Simulation summary

amorphous In-Ga-Zn oxide (In:Ga:Zn = 2:3:1), O atom (neighbours Ga at 1.85 Å (which has 4 O), Ga at 1.88 Å (3 O), In at 2.12 Å (5 O); 3.18 Å from the defect) at an O vacancy (charge +1; the missing O was bonded to 2 Ga and 1 Zn; nearest metals Ga at 1.8 Å, Zn at 2.1 Å, Ga at 2.2 Å, Zn at 2.8 Å and Ga at 3.2 Å) by LAK on r²SCAN geometries (remark: not checked against measurements; a learned potential made the glass; it may ionize in a larger cell; this form is never the stable one in HSE06) → isotropic ¹⁷O hyperfine coupling -90.0 MHz, principal ¹⁷O hyperfine value (smallest in size) -82.0 MHz, principal ¹⁷O hyperfine value (middle in size) -82.0 MHz, principal ¹⁷O hyperfine value (largest in size) -107 MHz
amorphous SiO$_{2}$ with 4.1 × 10¹⁴ Si-CH$_{3}$ groups/cm², etch step (*O)3Si(CH3) + HF(g) + H2O(g) → (*O)3SiF + CH4(g) + H2O(g) (HF replacing CH3, with H2O as the proton's relay), Si center with bond distances of 1.61, 1.64 and 1.66 Å to O and 1.84 Å to C before reaction, 1.84 Å bond cleaved, 1.45 nm² simulation cell by RPBE//r²SCAN+rVV10 (remark: not checked against measurements; one patch of a glass that a learned potential made; one site of one small amorphous model) → co-adsorption energy of both molecules before reaction (negative if bound) 0.02 eV
isolated system of one neutral palladium atom and one neutral bismuth atom, lowest-energy electronic solution found, vs. two non-interacting atoms by scalar-relativistic MP2 (remark: not checked against measurements) → interaction energy (0.8 Å apart) 829.9 eV, interaction energy (0.9 Å apart) 513.0 eV, interaction energy (1 Å apart) 325.9 eV, interaction energy (1.1 Å apart) 211.6 eV
the reaction Al(CH3CH(CH2)CH3)2* → Al(CH3CH(CH2)CH3)* + CH3CH(CH2)CH3* on Al/Ir-terminated IrAl(110) by harmonic transition-state theory on RPBE//rev-vdW-DF2 → log10 of the forward rate constant in s⁻¹ (200 °C) 8.8, log10 of the forward rate constant in s⁻¹ (300 °C) 9.5, log10 of the forward rate constant in s⁻¹ (400 °C) 10.0, log10 of the backward rate constant in s⁻¹ (300 °C, per site at unit coverages) 3.6